Calculated properties

Task: estimate the r²SCAN-D4/SMD//B3LYP-D4 result for H3O⁺-mediated Si–Ge bond hydrolysis in SiH(GeH3)(OH)–GeH3 (SiGe cluster model) in aqueous solution (3 further explicit waters, etchant at 1 mol/L, direct path with no adduct) (remark: this method missed its lab check; probably too high, as the hydronium must stay beside the bond; ωB97M-V's barriers for Ge and SiGe are far above those from measured etch rates).
Answer: activation free energy at 25 °C (largest rise from the reactants or any earlier minimum) 132.7 kJ/mol and log10 of the pseudo-first-order Eyring rate constant per bond in s⁻¹ at 25 °C and 1 mol/L etchant -10.5

Task: estimate the ωB97M-V/C-PCM//B3LYP-D4 result for the aqueous-phase reaction between Si(CH3)(NH2)2(NHSiH3) and H2O2 forming Si(CH3)(NH2)2(OOH) and SiH3(NH2) (undissociated molecules at 1 mol/L in pure water, no explicit solvent) (remark: checked against only a few measurements).
Answer: ΔG at 25 °C -31.0 kJ/mol

Q: What does DFT-HSE06 give for Lu on Hf's site next to Ti on Hf's site in monoclinic HfO2 in P21/c (charge 0, spin 1/2, about C1 symmetry, nucleus: O with 1 Ti at 2.08 Å and 2 Hf at 2.23 to 2.27 Å, with the most spin)?
A: The oxygen-17 hyperfine interaction tensor eigenvalue closest to zero is 72.7 MHz, the oxygen-17 hyperfine interaction tensor eigenvalue with the middle absolute value is 74.3 MHz, the oxygen-17 hyperfine interaction tensor eigenvalue farthest from zero is -294 MHz and the core spin-polarisation contribution to A_iso(¹⁷O) is 105 MHz.

Task: estimate the r²SCAN+rVV10 result for the reaction Ga(C2H5)3(g) + H* → Ga(C2H5)2* + C2H6(g) (exchange with a surface group; the molecule's C atom bonds to the surface group's H atom, and the rest of the molecule stays on the surface) at a surface Al atom on H-covered AlN(0001) (H on three top atoms in four, 1.00 nm² cell) (remark: not checked against measurements; a higher saddle may lie on the way; a lower path may exist; other bonds change too; the saddle covers only a later part of the step; the saddle covers only part of the step).
Answer: activation energy of the reverse reaction starting from the adsorbed products 2.22 eV

Q: What does r²SCAN+rVV10 give for the ligand transfer F* + GaCl3 → Cl* + GaFCl2, which hands Cl to a top Zr atom (originally bonded to 6 F) on β-ZrF4(100) surface (1.54 nm² cell) (remark: this method missed its lab check on barriers; a higher saddle may lie on the way)?
A: The activation barrier relative to the adsorbed state is 0.45 eV, the transition-state energy vs. reactants at infinite separation is -0.86 eV, the Ea,rev (from the adsorbed products) is 0.08 eV and the highest overall barrier between any state and a later state, with the desorption step counted is 1.92 eV.

Q: What does transition-state theory on ωB97M-V//r²SCAN+rVV10 give for the ligand transfer F* + CH3OH → OCH3* + HF, which hands OCH3 to a top Si atom (originally bonded to 3 O and 1 F) on (101) surface of α-cristobalite SiO2 with 4.9 F/nm² (1.63 nm² cell) (remark: r2SCAN+rVV10 missed its lab check on barriers)?
A: The base-10 logarithm of the forward rate per unoccupied site in s⁻¹, from the gas at 1 Torr, 150 °C is -8.3, the base-10 logarithm of the forward rate per unoccupied site in s⁻¹, from the gas at 1 Torr, 250 °C is -6.5, the base-10 logarithm of the forward rate per unoccupied site in s⁻¹, from the gas at 1 Torr, 350 °C is -5.2, the log10(k/s⁻¹) from the adsorbed state at 150 °C is -2.2, the log10(k/s⁻¹) from the adsorbed state at 250 °C is 0.4 and the log10(k/s⁻¹) from the adsorbed state at 350 °C is 2.2.

Task: estimate the transition-state theory on PBEsol result for a single Fe atom adsorbed on Hf(0001) (remark: the same calculation in r2SCAN+rVV10 missed its lab check on barriers; the adatom is metastable, as it's lower once it enters or rearranges the surface; a lower route may have been missed; functionals disagree on its spin).
Answer: adatom hop rate per path along the easy diffusion direction at 25 °C 1e+07 s⁻¹, adatom hop rate per path along the easy diffusion direction at 100 °C 1.5e+08 s⁻¹, adatom hop rate per path along the easy diffusion direction at 250 °C 3.3e+09 s⁻¹ and adatom hop rate per path along the easy diffusion direction at 400 °C 1.8e+10 s⁻¹

Q: What does LAK on r²SCAN geometries give for 3C-SiC (space group F-43m) doped with 1.5×10²¹ cm⁻³ S occupying 3.12% of the C sites (periodic array of neutral dopants, at the undoped r2SCAN lattice, no spin-orbit coupling) (remark: not checked against measurements)?
A: The calculated Eg (undoped host) is 2.134 eV.

Q: What does ωB97M-V/SMD//B3LYP-D4 give for the second transition state in the aqueous cleavage of the Si-Si bond of Si(OH)F-Si on an edge of a ten-atom cage cut from silicon and capped with H, as on a (100) face (a cluster model of silicon) by acid hydrolysis with H3O⁺ (3 further explicit waters, etchant at 1 mol/L, associative path; at this point: H transfer)?
A: The Si-Si Wiberg bond order (bond to the leaving group) is 0.79, the charge of the central Si in Knizia's intrinsic atomic orbital scheme is 1.26 e and the IAO charge on the leaving Si is -0.12 e.

Q: What does DFT-r2SCAN give for He at a vacancy trap on the Ta sublattice of NTa2 in #162 (He next to 3 N)?
A: The He LVM energy (lowest of 3 modes, fixed host) is 47 meV, the He LVM energy (middle of 3 modes, fixed host) is 63 meV and the highest of the three localised-mode energies of helium (frozen host) is 76 meV.

Task: estimate the r²SCAN on r²SCAN+rVV10 geometries result for a C atom (in C4H10AlO2; bonded to 3 H and O) of the adsorbed product of the step O-AlMe(OiPr)* + H2O2 → O-Al(OMe)(OiPr)* + H2O (earlier: AlMe2(OiPr) monomer binds at O-H and loses Me as CH4) on hydroxylated α-Al2O3(0001) (15.3 bridging OH/nm²) (coverage 0.73 per nm²) (remark: the product may have lower forms).
Answer: ground-state QTAIM charge of C 0.65 e, Q_Bader of C (final state, incl. core-hole charge) -0.51 e and adsorbate's uptake of Bader electrons in response to core ionisation (overstates the charge transfer) 0.08

Q: What does DFT-HSE06 give for Cd substituting for Sb in rhombohedral Sb2Te3 (remark: this method missed its lab check)?
A: The highest thermodynamically stable charge state is 0.00 e and the minimum stable charge state is -1 e.

Task: estimate the LAK on r²SCAN geometries result for an O atom (bonded to 1 In, 1 Ga and 1 Zn; 3.72 Å from the defect) at interstitial H (charge -1; as H on metal; nearest metals Ga at 1.7 Å, In at 2.1 Å, Zn at 3.5 Å, Ga at 3.6 Å and Ga at 3.8 Å) in amorphous oxide with a metal composition of In:Ga:Zn = 1:2:1 (remark: such values missed their lab check; a learned potential made the glass; usually not the lowest form at this charge; includes a lasting rearrangement of the glass).
Answer: ¹⁷O quadrupole coupling C_Q (eQV_zz/h) 3.52 MHz

Q: What does RPBE//rev-vdW-DF2 give for H2O2(a) → OOH(a) + H(a) on the Mo(110) surface with a preadsorbed oxygen density of 10.7 atoms/nm² (1.12 nm² cell) (remark: the layer has a lower arrangement that the search missed; only an estimate, as no saddle converged; the clean surface's value is doubtful)?
A: The transition-state energy relative to that on the clean surface, both referenced to the gas phase is 1.19 eV.

Task: estimate the B2GP-PLYP-D3(BJ)//ωB97X-D3(BJ) result for the gas-phase ion-pair formation e⁻ + NbCl4(OiPr) → NbCl4⁻ + OiPr⁺ (rearranged) + e⁻ (remark: not checked against measurements).
Answer: thermochemical threshold at 0 K 6.76 eV

Task: estimate the rev-vdW-DF2 on r²SCAN+rVV10 geometries result for one N atom on suspended graphene with a hexagonal hexavacancy whose 6 edge carbons are substituted with O (remark: barely checked against measurements; bonds of the sheet break open; new bonds form within the sheet).
Answer: energy relative to ½ N2, at its deepest site 1.80 eV and change in adsorption energy from the pristine sheet to the deepest site, negative if more strongly bound -2.53 eV

Q: What does HSE06 ΔSCF on r²SCAN+rVV10 geometries give for a C atom (in C2H5O; bonded to 2 H, O and C) of reacted EtOH (split into C2H5O (on Y) and H (on O)) on hydroxylated cubic bixbyite Y2O3(111) (3.1 bridging OH/nm²) (coverage 0.52 per nm²) (remark: its lab check passed, but had no case like this; other products may be lower)?
A: The BE(C 1s) relative to E_vac of the surface prior to adsorption (single-line experimental calibration) is 290.22 eV.

Task: estimate the optB88-vdW//rev-vdW-DF2 result for the reaction Ir(C2H4)2(acac)* + O* → Ir(C2H4)2* + CH3C(O)2CHC(CH3)O* on Ir(100) (acac: acetylacetonate) (remark: the same calculation in rev-vdW-DF2 missed its lab check; the path may rise further; only an estimate, as no saddle converged).
Answer: ΔE‡ from the separately adsorbed reactants 0.92 eV

Q: What does LAK on r²SCAN geometries give for an O atom (bonded to 4 In; 3.93 Å from the defect) at interstitial H (charge -1; as H on metal; nearest metals In at 1.7 Å, In at 2.0 Å, In at 3.0 Å, In at 3.3 Å and In at 3.4 Å) in amorphous oxide of In and Ga in the atomic ratio 3:1 (remark: such values missed their lab check; a learned potential made the glass; usually not the lowest form at this charge)?
A: The ¹⁷O quadrupole coupling C_Q (eQV_zz/h) is -2.91 MHz.

Q: What does HISS give for an O vacancy in amorphous In-Ga-Zn oxide (In:Ga:Zn = 5:1:3) (168-atom sample no. 5) (remark: a learned potential made the glass; not checked against measurements)?
A: The long-range migration barrier from the lowest-energy site, charge state +2 is 1.48 eV.

Task: estimate the result of a mean-field microkinetic model on optB88-vdW//rev-vdW-DF2 (worse than guessing on published processes) for the thermal ALD cycle Mo(CO)6 → purge → Si3H8 → purge for MoSi2 on Si-terminated MoSi2(112) of the tetragonal phase (doses: 10 Pa for 2 s then 100 Pa for 10 s, with 5 s purges) (remark: this model missed its lab check; the model has no sink for the precursor's carbon, so any that stays limits growth; saturation is unsure, as dense layers rebuild the surface; no growth of MoSi2, with solid SiC favoured; that may be false, as this functional puts deposition too far uphill).
Answer: net Mo loading per cycle at T = 200 °C 0.00 atoms/nm² and net Si loading per cycle at T = 200 °C 0.00 atoms/nm²

Q: What does RPBE//rev-vdW-DF2 give for the reaction 1/2 Co2(CO)8(g) + 2 O2(g) → Co(s) + 4 CO2(g) (remark: this method missed its lab check, putting depositions too far uphill)?
A: The reaction energy (electronic) is -9.58 eV, the ΔG_rxn (200 °C, each gas at 1 bar) is -10.19 eV, the ΔG_rxn (300 °C, each gas at 1 bar) is -10.33 eV and the ΔG_rxn (400 °C, each gas at 1 bar) is -10.47 eV.

Task: estimate the rev-vdW-DF2 result for an adlayer of N(CH3)2 on Al/Cu-terminated η2-CuAl(001) (axes b < c < a) (1.23 nm² cell).
Answer: WF at 0.8 per nm² 3.70 eV, average Bader charge per adsorbate at a coverage of 0.8 nm⁻² -0.88 e, WF at 1.6 per nm² 3.38 eV, average Bader charge per adsorbate at a coverage of 1.6 nm⁻² -0.90 e, WF at 5.7 per nm² 3.90 eV and average Bader charge per adsorbate at a coverage of 5.7 nm⁻² -0.74 e

Task: estimate the r²SCAN ΔSCF on r²SCAN+rVV10 geometries result for a Cl atom (bonded to 3 Ta of the surface) of the adsorbed product of the step HfCl4 → HfCl3* + Cl* on clean Ta(110) surface (coverage 0.81 per nm²) (remark: not checked against measurements; the product may have lower forms).
Answer: BE(Cl 2p3/2) + Φ(adsorbate-free surface) − BE(Cl 2p3/2, Cl bonded to Hf in HfCl4 gas) -1.51 eV, Cl 2p3/2 BE shift, initial-state part (adsorbate-free surface WF added, reference: Cl bonded to Hf in gas-phase HfCl4) 1.36 eV and electronic relaxation part of the work-function-corrected chlorine 2p3/2 XPS shift vs. Cl attached to Hf in HfCl4 vapour (Φ of the adsorbate-free surface added) -2.87 eV